When ScAu3 (space group #59) is calculated with r2SCAN meta-GGA, the averaged Sc self-IFC is 102 N/m and the averaged Au self-IFC is 93 N/m.
We ran r2SCAN meta-GGA on BaIn2O4 (space group #11) and found that its averaged Ba self-IFC is 103 N/m, its averaged In self-IFC is 262 N/m and its averaged O self-IFC is 150 N/m.
We ran r²SCAN and HSE06 on NaCa3RuO6 (space group #167) and found that its wavenumber of the highest-lying longitudinal polar phonon is 699 1/cm.
When Pr3Si2O7Cl3 (space group #4) is calculated with r2SCAN meta-GGA (remark: signs depend on the cell's orientation), the r41 (ionic) is 0.78 pm/V, the r32 (ionic) is -0.82 pm/V, the r63 (ionic) is 0.60 pm/V, the r52 (ionic) is 0.47 pm/V, the r43 (ionic) is -0.58 pm/V and the r22 (ionic) is -0.99 pm/V.
We ran r2SCAN meta-GGA on MnSc2HfS6 (space group #146) (remark: without LO-TO splitting) and found that its highest phonon wavenumber at q = 0 (without LO–TO splitting) is 358 1/cm.
When hole carriers in MgInGaTe4 (space group #82) is calculated with HSE06 with spin–orbit coupling, the (S²σ/τ)_max at T = 300 K is 6.5 ×10¹⁰ W/(m K² s), the (S²σ/τ)_max at T = 600 K is 19 ×10¹⁰ W/(m K² s) and the (S²σ/τ)_max at T = 900 K is 35 ×10¹⁰ W/(m K² s).
We ran r2SCAN meta-GGA on monoclinic lanthanum oxyorthosilicate and found that its strongest infrared line wavenumber is 842 1/cm, its maximum IR mode intensity is 811 km/mol, its combined IR intensity of all vibrational modes is 6648 km/mol and its wavenumber of the highest-lying longitudinal polar phonon is 1024 1/cm.
We ran r2SCAN meta-GGA on SrCa3O4 (space group #221) and found that its strongest infrared line wavenumber is 220 1/cm, its maximum IR mode intensity is 4203 km/mol, its combined IR intensity of all vibrational modes is 5436 km/mol and its wavenumber of the highest-lying longitudinal polar phonon is 545 1/cm.
When hole carriers in Au2SbS2 (space group #12) is calculated with HSE06 with spin–orbit coupling, the peak τ-scaled power factor σS²/τ at 300 K under the constraint abs(S) ≥ 100 μV K⁻¹ is 13 ×10¹⁰ W/(m K² s).
When barium dititanate (space group #5) is calculated with r2SCAN meta-GGA (remark: signs depend on the cell's orientation), the piezoelectric stress coefficient e34 is -0.55 C/m² and the piezoelectric stress coefficient e36 is 0.10 C/m².
When electrons in Al2SeO6 (space group Pnnm) is calculated with r²SCAN with spin–orbit coupling, the peak τ-scaled power factor σS²/τ at 300 K under the constraint abs(S) ≥ 100 μV K⁻¹ is 3.4 ×10¹⁰ W/(m K² s).
We ran r2SCAN meta-GGA on BaAu2SnS4 (space group #20) (remark: signs depend on the cell's orientation) and found that its d14 (SHG) is 13.1 pm/V.
When electrons in Pt2SeS3 (space group C2/m) is calculated with r²SCAN with spin–orbit coupling (remark: The undoped crystal's own electrons and holes change the coefficient by 10 μV/K or more up to 10¹⁸ per cm³ at 900 K, and the second set's often at heavier doping and lower temperature too. Those values hang on the gap, and on giving electrons and holes the same relaxation time. r2SCAN usually makes a gap too narrow. HSE06 gives these bands a gap of 1.45 eV), the thermopower at 600 K for a doping level of 1e+18 cm⁻³ is -676 uV/K, the thermopower at 600 K for a doping level of 1e+19 cm⁻³ is -479 uV/K, the thermopower at 600 K for a doping level of 1e+20 cm⁻³ is -286 uV/K and the thermopower at 600 K for a doping level of 1e+21 cm⁻³ is -117 uV/K.
We ran HSE06 with spin–orbit coupling on electron carriers in CeTi2O6 (space group #15) (remark: The electrons are so heavy that they may hop rather than move in bands, which the calculation assumes) and found that its (S²σ/τ)_max at T = 300 K is 0.91 ×10¹⁰ W/(m K² s), its (S²σ/τ)_max at T = 600 K is 0.97 ×10¹⁰ W/(m K² s) and its (S²σ/τ)_max at T = 900 K is 0.87 ×10¹⁰ W/(m K² s).
When Zn2Sn2AsP3 (space group #5) is calculated with r2SCAN meta-GGA, the strongest infrared line wavenumber is 316 1/cm, the maximum IR mode intensity is 608 km/mol, the combined IR intensity of all vibrational modes is 2171 km/mol and the wavenumber of the highest-lying longitudinal polar phonon is 352 1/cm.
We ran r2SCAN meta-GGA on RbAg(NO3)2 (space group P21/c) and found that its upper limit of the phonon spectrum is 1490 1/cm, its highest zone-center longitudinal optical phonon frequency is 1490 1/cm, its centroid of the phonon DOS is 474 1/cm, its Debye characteristic temperature from the first moment of the phonon spectrum is 910 K, its largest phonon band gap is 487 1/cm and its E_ZPE is 88.2 meV/atom.
We ran r²SCAN+U on AgCrMo2O8 (space group P-3m1) (remark: has imaginary modes; without LO-TO splitting) and found that its highest phonon wavenumber at q = 0 (without LO–TO splitting) is 974 1/cm.
When SrGe2O5 (space group #64) (at T = 300 K) is calculated with r2SCAN meta-GGA, the v_median of heat carriers along the axis of smallest κ is 2.1 km s⁻¹ and the median relaxation time of heat-carrying phonons along the lowest-κ direction is 5.1 ps.
When K3Cr11S18 (space group C2/m) (at 600 K) is calculated with r2SCAN meta-GGA, the median mean free path of heat carriers is 5.9 nm, the median speed of heat-carrying phonons is 2.4 km s⁻¹ and the median lifetime of the phonons responsible for heat conduction is 2.6 ps.
We ran r2SCAN meta-GGA on CuU3O10 (space group #2) and found that its root mean square displacement (RMSD) of O along the crystallographic a axis at 298 K is 0.106 Å, its rms vibrational amplitude of O in the b direction at 298 K is 0.107 Å and its u_rms of O along c at 298 K is 0.103 Å.
We ran r²SCAN with spin–orbit coupling on IrN2 (space group P21/c) (remark: The undoped crystal's own electrons and holes change the coefficient by 10 μV/K or more up to 10¹⁹ per cm³ at 600 K and up to 10²⁰ at 900 K, and the second set's often at heavier doping and lower temperature too. Those values hang on the gap, and on giving electrons and holes the same relaxation time. r2SCAN usually makes a gap too narrow. HSE06 gives these bands a gap of 1.10 eV) and found that its conductivity-to-relaxation-time ratio (undoped, most conductive direction, 300 K) is 0.00076 ×10¹⁸ per Ω m s, its conductivity-to-relaxation-time ratio (undoped, most conductive direction, 600 K) is 0.20 ×10¹⁸ per Ω m s, its conductivity-to-relaxation-time ratio (undoped, most conductive direction, 900 K) is 1.9 ×10¹⁸ per Ω m s, its second-largest principal value of intrinsic σ/τ at 300 K is 0.00067 ×10¹⁸ per Ω m s, its second-largest principal value of intrinsic σ/τ at 600 K is 0.14 ×10¹⁸ per Ω m s and its second-largest principal value of intrinsic σ/τ at 900 K is 1.2 ×10¹⁸ per Ω m s.
When Ge3Te2Se (space group #164) is calculated with r²SCAN+rVV10, the enthalpy of formation is -0.1 eV/atom.
When AlSiCN (space group #156) is calculated with r2SCAN meta-GGA, the enthalpy of formation is -0.9 eV/atom.
We ran r2SCAN meta-GGA on Ba3SrN2F2 (space group Cm) (remark: signs depend on the cell's orientation) and found that its piezoelectric stress coefficient e11 is 0.49 C/m², its piezoelectric stress coefficient e12 is 0.06 C/m², its piezoelectric stress coefficient e13 is -0.16 C/m², its piezoelectric stress coefficient e15 is -0.13 C/m², its piezoelectric stress coefficient e24 is -0.40 C/m² and its piezoelectric stress coefficient e26 is 0.93 C/m².